YAm2TaO6 [P21/c] by r2SCAN => distance to the next valence band of its spin 0.00 eV
Fe2CrTi3(PO4)6 [P1] by r2SCAN+U => distance to the next valence band of its spin 1.32 eV, distance to the valence top of the other spin 2.55 eV
Rb2NaUCl6 [P21/c] by r2SCAN+U => distance to the next valence band of its spin 0.00 eV
LiPaNSe [R-3m] by r2SCAN => distance to the next valence band of its spin 2.19 eV
Ca2UN3 [Immm] by r2SCAN => distance to the next valence band of its spin 0.90 eV
Ba2InTiSe5 [Cmc21] by r2SCAN+rVV10 => distance to the next valence band of its spin 0.98 eV
Ba2CuCr2F14 [C2/c] by r2SCAN+U => distance to the next valence band of its spin 0.00 eV, distance to the valence top of the other spin 0.59 eV
C17H13CuN3O6 [C2] by r2SCAN+rVV10 => distance to the next valence band of its spin 0.09 eV, distance to the valence top of the other spin 0.08 eV
Rb3Ba2NpTe6 [C2/m] by r2SCAN+rVV10 => distance to the next valence band of its spin 0.00 eV
KAg2OsCl8 [P-1] by r2SCAN+rVV10 => distance to the next valence band of its spin 0.02 eV
cubic Mn3B7O13I boracite by r2SCAN+U => distance to the next valence band of its spin 0.00 eV
CsTlCo2Cl8 [P-1] by r2SCAN+U+rVV10 => distance to the next valence band of its spin 0.01 eV
TlHg2MnCl8 [P-1] by r2SCAN+U+rVV10 => distance to the next valence band of its spin 0.06 eV
KMnPuSe3 [Cmcm] by r2SCAN+rVV10 => distance to the next valence band of its spin 0.00 eV
CaMn2O6 [C2/m] by r2SCAN+U => distance to the next valence band of its spin 0.21 eV
Sr2CuO2Se [P4/mmm] by r2SCAN => distance to the next valence band of its spin 0.00 eV
Ca2FeAlO5 [Pnma] by r2SCAN+U => distance to the next valence band of its spin 0.00 eV
Bi6FeNb3O18 [P1] by r2SCAN+U => distance to the next valence band of its spin 0.04 eV
PuZrF7 [P21] by r2SCAN => distance to the next valence band of its spin 0.00 eV
Mg2FeO3 [Cm] by r2SCAN+U => distance to the next valence band of its spin 0.00 eV
NH4WCl6 [C2/c] by r2SCAN+U+rVV10 => distance to the next valence band of its spin 0.81 eV
SrCoTeO5 [C2/c] by r2SCAN+U => distance to the next valence band of its spin 0.00 eV
Mn3OF5 [P1] by r2SCAN+U => distance to the next valence band of its spin 0.07 eV
Sr2InIrO6 [C2/m] by r2SCAN => distance to the next valence band of its spin 0.04 eV